Calculated properties

r2SCAN run on underdense amorphous InGaZnO4 of density 5.53 g/cm³, O atom (bonded to 2 In and 1 Ga; 3.59 Å from the defect) at an O vacancy holding two H (charge 0; as two H on metals; the missing O was bonded to 1 In, 1 Ga and 1 Zn; nearest metals Zn at 2.6 Å, In at 2.6 Å, Ga at 2.7 Å, Zn at 2.9 Å and Zn at 3.2 Å) (remark: not checked against measurements; a learned potential made the glass; with the core hole its sign may differ) finished: O 1s XPS binding energy shift (initial-state approximation) referenced to the mean of all O sites in the defect-free film = -0.34 eV, initial-state ΔBE(O 1s) vs. the same atom without the defect = -0.02 eV